At the HSE06-D3(BJ)//r2SCAN+rVV10 level, the etch step (*Si)CH3 + *Si-H → *Si-*Si + CH4(g) (CH4 leaving, with a neighbour's H; once the site has reacted with 2 H2) on 4H-SiC(000-1) with a single hydrogen atom chemisorbed on each first-layer C atom (supercell cross-section 0.98 nm²) (remark: on the hexagonally stacked one of this polytype's two terraces) shows a calculated initial thin-slab band gap including surface states of 3.47 eV, an energy of the highest occupied state of the initial slab, referenced to vacuum of -4.69 eV, a LUMO level of the slab before the etch step (E_vac = 0) of -1.22 eV and a calculated energy gap Eg of the thin slab with its surface states at the transition state of 2.41 eV.
According to HSE06 on r2SCAN geometries, an O atom (bonded to 1 In and 2 Ga; to 1 In, 2 Ga and 1 Zn without the defect; 2.56 Å from the defect) at an O vacancy holding one H (charge -1; as H on metal; the missing O was bonded to 2 In, 1 Ga and 1 Zn; nearest metals Zn at 1.9 Å, In at 2.3 Å, In at 2.3 Å, Ga at 2.5 Å and In at 3.4 Å) in amorphous 1:2:1 indium-gallium-zinc oxide (remark: such values missed their lab check; a learned potential made the glass; it may ionize in a larger cell; metals trap two of the electrons, and in HSE06 such forms are almost never as stable as charge +1) has a ¹⁷O quadrupolar coupling constant C_Q of 5.17 MHz.
At the r2SCAN meta-GGA level, the recoil ejection of H2O from the surface of 4.9 nm⁻² single-silanol α-cristobalite SiO2(101) modified by 1.2 nm⁻² HF (outward-normal kick to the whole H2O, not covalently bound, H 0.12 Å below the topmost atom, 1.63 nm² surface cell at 0 K) (remark: not checked against measurements) shows an unrelaxed removal energy of neutral H2O (all atoms fixed) of 0.87 eV.
According to ωB97X-D3(BJ), the gas-phase reaction of Co(acac)2 with HI to form Co(acac)I and enol acetylacetone (Hacac: acetylacetone (enol), acac: acetylacetonate) has a length of the newly formed Co–I bond in the first product of 2.45 Å, a MBO of the newly formed Co–I bond in product 1 of 1.10, a q_Co (Hirshfeld, product 1) of 0.38 e, a d(H–O) of the new bond in the second product of 1.01 Å and a Mayer bond order (MBO) of the newly formed H–O bond in the second product of 0.86.
At the HISS level, V_As+H near the interface of Al2O3 and Ga-terminated GaAs(001) (1.7 Å beneath interface 1 in GaAs, upper cation-terminated (001) GaAs–Al2O3 interface) (remark: one site in one model; a metastable level in HSE06; the passivant doesn't stay bonded at the defect; includes a wider rearrangement of the stack; its depth differs with its charge; the same calculation in HSE06 missed its lab check) shows a +4/+3 CTL relative to the GaAs VBM of 0.50 eV, a +2/+1 CTL relative to the GaAs VBM of 0.76 eV and a +1/0 CTL relative to the GaAs VBM of 0.35 eV.
According to r2SCAN meta-GGA, Ni on Zn's site in wurtzite ZnO [P63mc] (net spin 3 μB at charge +1 and 2 μB at charge 0) (remark: the carrier changes its orbital on the way; such barriers missed their lab check, and real ones can be far lower) has a Marcus-theory energy barrier to electron capture, initial charge +1 of 0.00 eV, a height of the crossing point above the initial-state minimum in the configuration coordinate diagram, hole capture at q = 0 of 0.00 eV and a Marcus activation energy for hole capture by the defect in charge state 0 of 0.00 eV.
According to G0W0@ωB97X-D3(BJ)//ωB97X-D3(BJ), gaseous B(iPr)Cl2 (name: dichloro(isopropyl)borane) (remark: not checked against measurements) has a vertical ionization energy from occupied level 14 (counted from the HOMO, degenerate levels as one) of 22.6 eV, a vertical ionization energy from occupied level 15 (counted from the HOMO, degenerate levels as one) of 25.1 eV, a vertical ionization energy from occupied level 16 (counted from the HOMO, degenerate levels as one) of 25.3 eV and a vertical ionization energy from occupied level 17 (counted from the HOMO, degenerate levels as one) of 26.4 eV.
According to TASK on r2SCAN geometries, heavily Tl-doped 4H-SiC (P6_3mc) with 6.25% substitution on the C sublattice (3.0×10²¹ cm⁻³) (neutral dopant in a periodic supercell, hexagonal site with 4 Si neighbors, undoped r2SCAN lattice parameters, 3m site symmetry, without SOC) (remark: not checked against measurements; the structure may be peculiar to so small a cell; another form is close in energy, and other methods may prefer it) has an unfolded valence-band dispersion velocity relative to the undoped valence band, at the energy where one hole per dopant would be accommodated of 0.73, a fraction of spectral weight preserved in the unfolded valence band at the energy that one hole per impurity atom would reach of 63 %, a Tl site projection of the valence band at the Fermi level of one hole per dopant of 0.3 % and a valence-band projection onto the replaced host atom prior to doping, at the Fermi level of one hole per dopant of 4.6 %.
At the HSE06 ΔSCF level, a Ge atom (bonded to 1 H at 1.68 Å, 1 Si at 2.37 Å and 2 Ge at 2.40 to 2.41 Å; bonded to the added H; 7.5 Å into the Si0.5Ge0.5 from the other interface) at interstitial H (charge +1; 8.2 Å into the Si0.5Ge0.5 from the interface) in a stack of heteroepitaxial Si0.5Ge0.5 on Si(001) constrained to the substrate's in-plane lattice constant (remark: atoms' shifts narrowly missed their lab check; one small model of the interface) shows a ΔBE(Ge 2p) vs. the interior average of defect-free Si0.5Ge0.5 of 0.98 eV.
At the ωB97X-V level, the transition state of the gas-phase ligand exchange WCl6 + Al(N(CH3)2)3 → W(N(CH3)2)Cl5 + Al(N(CH3)2)2Cl (singlet pathway, elementary step 1 of 2) shows an Al-Cl internuclear distance for the bond formed in going from reactants to products of 2.54 Å and a Mayer bond order of the new Al–Cl bond made by the reaction of 0.33.
At the binary-encounter-Bethe (BEB) theory on G0W0 levels//ωB97X-D3(BJ) level, gaseous W(CO)4 (name: tetracarbonyltungsten) (remark: not checked against measurements) shows a maximum total electron ionization cross section σ_max of 18.8 Å² and an incident electron energy at maximum ionization cross section of 82 eV.
At the PBEsol on r2SCAN geometries level, the recoil ejection of Cl from the surface of (100) surface of MgO, initially bare, where 0.7 O per nm² are each replaced by 2 Cl (Cl recoil perpendicular to and away from the surface, outermost site, 2 Cl–Mg surface bonds, cell area 1.41 nm², 0 K) (remark: not checked against measurements) shows a ΔE for removal of neutral Cl to infinity (all atoms frozen) of 5.27 eV.